1. N2O* → NO* + N* on Ru(0001) precovered with 1.3 dmbd nm⁻², 1.59 nm² cell, dmbd: 2,3-dimethylbutadiene: r2SCAN+rVV10//rev-vdW-DF2 (remark: not checked against measurements) reaction energy E_rxn, non-interacting separate adsorbates -2.33 eV
2. CO2 dissociation to CO + O on Rh(211) with 9.4 preadsorbed CO per nm², periodic surface cell of 1.07 square nanometres: RPBE//rev-vdW-DF2 (remark: not checked against measurements) reaction energy E_rxn, non-interacting separate adsorbates 1.39 eV
3. SiClCH3* → CH3* + SiCl* on Co/Si-terminated CoSi2(110): rev-vdW-DF2 (remark: not checked against measurements) reaction energy E_rxn, non-interacting separate adsorbates -0.17 eV
4. Si(111) terminated with one Cl per outermost Si atom, etch step (*Si)2SiCl2 → the surface without it + SiCl2(g) (SiCl2 leaving; once the site has reacted with 1 Cl2), in-plane supercell area: 1.15 nm2: RPBE//r2SCAN+rVV10 (remark: not checked against measurements; an adsorbed atom starts beneath the surface; includes the strain of a crowded layer; other bonds change too) reaction energy with the adsorbed products as the final state -1.01 eV
5. reaction of adsorbed Hf(NH3)Br3 to give adsorbed Hf(HBr)(NH2)Br2 on a slab of HfN(100) terminated by Hf/N: rev-vdW-DF2 (remark: this method puts whole depositions too far uphill; a structure isn't fully relaxed; a bond is so stretched that an adsorbate may be little more than its pieces) reaction energy E_rxn, non-interacting separate adsorbates 1.13 eV
6. the reaction Al(C2H5)(Cp)* → Al(C2H5)* + (Cp)* on Al-terminated D023-ZrAl3(110): rev-vdW-DF2 (remark: this method puts whole depositions too far uphill) reaction energy E_rxn, non-interacting separate adsorbates -0.27 eV
7. formation of SiH3SiH2SiH2* and H* from Si3H8* on the Co/Si-terminated CoSi(100) slab at an initial coverage of 13.7 Si* per nm², periodic surface cell of 1.17 square nanometres: r2SCAN+rVV10//rev-vdW-DF2 (remark: not checked against measurements; the slab's lower magnetic state isn't used) reaction energy E_rxn, non-interacting separate adsorbates -1.11 eV
8. F–H bond scission of HF* to F* + H* over Ir(100): rev-vdW-DF2 (remark: not checked against measurements) reaction energy E_rxn, non-interacting separate adsorbates -0.46 eV
9. hydroxylated α-Al2O3(0001), with 15.3 bridging OH per nm², reaction O-H* + NbF5 → O-NbF4* + HF (first ligand exchange), 1.37 nm² cell: RPBE//r2SCAN+rVV10 (remark: not checked against measurements) ΔE from infinitely separated reactants to infinitely separated products -0.23 eV, reaction energy ΔEr before product desorption, referenced to the separated reactants -0.57 eV, desorption energy E_des of the gaseous product 0.34 eV
10. HCHO* → CH2* + O* on acac-precovered Mo(110) (2.3 acac/nm²), 1.75 nm² cell, acac: acetylacetonate: RPBE//rev-vdW-DF2 (remark: not checked against measurements; the layer rearranges into a lower form than its reference; the layer has a lower arrangement that the search missed) reaction energy E_rxn, non-interacting separate adsorbates -1.82 eV
11. low-cristobalite SiO2(101) with 4.9 single silanol groups per square nanometre, reaction O-V(NEtMe)3* → O-VH(NEtMe)2* + MeN=CHMe (β-hydride elimination; following O-H* + V(NEtMe)4 → O-V(NEtMe)3* + HNEtMe; the grafted V is bonded to one O of the surface), 1.63 nm² simulation cell: ωB97M-V//r2SCAN+rVV10 with a CCSD(T) cluster correction (remark: not checked against measurements) reaction energy to the separated products 2.31 eV, ΔE(ads. products), pre-desorption reaction energy 1.51 eV, E_des of the gaseous product 0.81 eV
12. Ti5Si3(0001), Si/Ti-terminated: cyclo[CH(SiCl2)CHCHCHCH]* → cyclo[CH(SiCl)CHCHCHCH]* + Cl*: rev-vdW-DF2 (remark: not checked against measurements; the program warned about an electronic state) reaction energy E_rxn, non-interacting separate adsorbates -1.09 eV
13. a-TiO2, reaction Ti-O + HCl → Ti-Cl + H-O of one molecule with one Ti-O bond, site-averaged over 3 representative bonds: rev-vdW-DF2 on r2SCAN+rVV10 geometries (remark: the same calculation in r2SCAN+rVV10 missed its lab check on reaction energies; a learned potential made the glass; the search is unsure in glasses with a metal; many such bonds gave no path; at some sites the attacked bond doesn't fully break) overall reaction energy from the free gas molecule and guest-free glass to the product (negative if downhill) 1.25 eV
14. borophosphosilicate glass with three B and two P to 14 Si (modelled as Si28B6P4O75), reaction P-O + HCl → P-Cl + H-O of one molecule with one P-O bond, lowest found in a search over such bonds: r2SCAN on r2SCAN+rVV10 geometries (remark: the same calculation in r2SCAN+rVV10 missed its lab check on reaction energies; the glass is a bond-switching model) overall reaction energy from the free gas molecule and guest-free glass to the product (negative if downhill) 0.09 eV
15. a-In2O3, reaction In-O + CH3OH → In-OCH3 + H-O of one molecule with one In-O bond, at a 2.12 Å bond chosen for low product energy, attacked In: 6 O, leaving O: 4 In at 94°, 94° and 115° to the bond: r2SCAN+rVV10 (remark: this method missed its lab check on reaction energies; a learned potential made the glass; other bonds change too; the search is unsure in glasses with a metal; the molecule splits at another bond first; the attacked bond doesn't fully break) overall reaction energy from the free gas molecule and guest-free glass to the product (negative if downhill) 0.38 eV
16. a-InGaZnO4, reaction Zn-O + H2 → Zn-H + H-O of one molecule with one Zn-O bond, at a single typical bond 1.99 Å long, where the attacked zinc has 4 Zn–O bonds and the leaving oxygen has 3 O–Zn and 1 O–In bonds, the reacting one at 107°, 108° and 126° to the others: rev-vdW-DF2 on r2SCAN+rVV10 geometries (remark: the same calculation in r2SCAN+rVV10 missed its lab check on reaction energies; a learned potential made the glass; other bonds change too; the search is unsure in glasses with a metal; reducing the cations instead may be far more favourable) overall reaction energy from the free gas molecule and guest-free glass to the product (negative if downhill) 1.37 eV
17. reaction Cu(iPr-amd)* → Cu(CH3CH(CH3)NC(CH2)NCH(CH3)CH3)* + H* on Al/Cu-terminated η2-CuAl(001) (axes b < c < a), iPr-amd: N,N'-diisopropylacetamidinate: rev-vdW-DF2 (remark: this method puts whole depositions too far uphill) reaction energy E_rxn, non-interacting separate adsorbates 0.15 eV
18. RuAl(110) at a terrace Cl density of 1.0 per nm², etch step *RuCl2 + *Cl → RuCl3(g) (the Ru is an adatom, and takes Cl from the terrace), in-plane supercell area: 1.00 nm2: rev-vdW-DF2//r2SCAN+rVV10 (remark: not checked against measurements; its electronic state is in doubt; r2SCAN+rVV10's magnetism here may be an artefact; the open-shell product is less sure) reaction energy to the separated products 5.43 eV, desorption energy (E_des) of the gas-phase product 4.80 eV, desorption energy of the gaseous product from its lowest adsorbed form found 4.95 eV
19. bare W(110) facet, reaction AlMe* → Al* + Me* (further dissociation; following AlMe3 → AlMe2* + Me* and then AlMe2* → AlMe* + Me*; the grafted Al is bonded to four W of the surface), 1.13 nm² simulation cell: RPBE//r2SCAN+rVV10 (remark: not checked against measurements) ΔE_rxn 0.99 eV, reaction energy to the product at the most stable site found 0.55 eV
20. reaction SiH3CH3* → CH3* + SiH3* on Ni-terminated δ-Ni2Si(100) (axes b < a < c) precovered with 5.7 CO per nm², periodic surface cell of 1.05 square nanometres: r2SCAN+rVV10//rev-vdW-DF2 (remark: not checked against measurements; the layer rearranges into a higher form than its reference, and a lower one may exist) reaction energy E_rxn, non-interacting separate adsorbates 0.30 eV
21. SiCl3F* → SiCl2F* + Cl* on the Ni/Si-terminated NiSi(010) surface (lattice parameters b < a < c): optB88-vdW//rev-vdW-DF2 (remark: not checked against measurements) reaction energy E_rxn, non-interacting separate adsorbates -1.09 eV
22. splitting of CHC* into CH* + C* on Si-terminated HfSi(210) (b < c < a axis setting): rev-vdW-DF2 (remark: not checked against measurements; the surface itself rearranges) reaction energy E_rxn, non-interacting separate adsorbates 0.26 eV
23. a-MgSiO3, reaction Si-O + HBr → Si-Br + H-O of one molecule with one Si-O bond, site-averaged over 3 representative bonds: r2SCAN+rVV10 (remark: this method missed its lab check on reaction energies; a learned potential made the glass; the search is unsure in glasses with a metal; many such bonds gave no path; at some sites the attacked bond doesn't fully break; at some sites it includes a lasting rearrangement of the glass) overall reaction energy from the free gas molecule and guest-free glass to the product (negative if downhill) 1.37 eV
24. decomposition of Ir(CO)* to Ir* + CO* on Al/Ir-terminated IrAl(110) pre-dosed with 6.8 Al(CH3) per nm², periodic surface cell of 1.02 square nanometres: r2SCAN+rVV10//rev-vdW-DF2 (remark: this method puts whole depositions too far uphill; the layer rearranges into a higher form than its reference, and a lower one may exist) reaction energy E_rxn, non-interacting separate adsorbates 2.25 eV
25. clean InP(110) surface, reaction Sb (adatom) + P (top layer) → Sb (top layer) + P (adatom) (an adatom's exchange into the top layer), 1.47 nm² simulation cell: r2SCAN+rVV10 (remark: not checked against measurements) ΔE_rxn 0.60 eV
26. H/4H-SiC(0001) at a coverage of one H on every surface Si site, etch step (*C)Si(OH)3 + H2O(g) + H2O(g) → *CH + H2O(g) + Si(OH)4(g) (H2O breaking the last Si-C back bond, with a second H2O as the proton's relay; once the site has reacted with 2 H2O), lateral cell size: 0.98 nm²: RPBE//r2SCAN+rVV10 (remark: not checked against measurements; may include the relief of strain in an etched pit; on the hexagonally stacked one of this polytype's two terraces; other bonds change too) relative energy of the separated products (separated reactants = 0) -3.67 eV, reaction energy before product desorption (relative to isolated reactants) -3.68 eV, total desorption energy of the two gaseous products 0.01 eV
27. SiH3Cl* dissociation to SiH3* + Cl* over Si-precovered, Si-terminated TaSi2(10-12) (11.8 adatoms/nm²), periodic surface cell of 1.53 square nanometres: RPBE//rev-vdW-DF2 (remark: not checked against measurements) reaction energy E_rxn, non-interacting separate adsorbates -1.31 eV
28. the reaction SiBr3Cl* → SiBr2Cl* + Br* on Si-terminated hexagonal MoSi2(10-11): RPBE//rev-vdW-DF2 (remark: not checked against measurements; the surface itself rearranges) reaction energy E_rxn, non-interacting separate adsorbates -0.30 eV
29. reaction SiH3CH3* → CH3* + SiH3* on Si-terminated PtSi(011) (axes b < a < c) precovered with 17.7 Pt per nm², periodic surface cell of 1.58 square nanometres: rev-vdW-DF2 (remark: not checked against measurements; an adsorbed state may be short-lived; it may split as it lands; a bond is so stretched that an adsorbate may be little more than its pieces) reaction energy E_rxn, non-interacting separate adsorbates -1.31 eV
30. monoclinic ZrO2(-111) bearing 4.5 bridging OH per nm² (hydroxylated), reaction O-H* + Zr(OtBu)4 → O-Zr(OtBu)3* + tBuOH (first ligand exchange), computational cell spanning 1.33 nm^2: rev-vdW-DF2//r2SCAN+rVV10 (remark: not checked against measurements) ΔE from infinitely separated reactants to infinitely separated products -0.64 eV, reaction energy ΔE at the best site sampled, with reactants and products at infinite separation -1.97 eV, reaction energy ΔEr before product desorption, referenced to the separated reactants -1.41 eV, desorption energy E_des of the gaseous product 0.77 eV
31. a-La2Hf2O7, reaction Hf-O + NH3 → Hf-NH2 + H-O of one molecule with one Hf-O bond, one typical bond, r(Hf–O) = 2.02 Å, CN(attacked Hf) = 6 O, CN(leaving O) = 2 Hf + 1 La, θ at O = 104°, 138° relative to the bond: r2SCAN+rVV10 (remark: this method missed its lab check on reaction energies; a learned potential made the glass; other bonds change too; the search is unsure in glasses with a metal; the attacked bond doesn't fully break) overall reaction energy from the free gas molecule and guest-free glass to the product (negative if downhill) 1.77 eV
32. OH-covered a-Ta2O5 with 4.7 OH nm⁻², reaction O-H* + O-Ti(OiPr)3* → (O)2Ti(OiPr)2* + iPrOH (later ligand exchange; following O-H* + Ti(OiPr)4 → O-Ti(OiPr)3* + iPrOH; the grafted Ti is bonded to two O and one OH of the surface), 1.27 nm² simulation cell: RPBE//r2SCAN+rVV10 (remark: not checked against measurements; one patch of a glass that a learned potential made; the initial surface has a lower form) reaction energy to the separated products 0.51 eV, ΔEr at the best site identified, products at infinite separation -0.56 eV, ΔE(ads. products), pre-desorption reaction energy -0.03 eV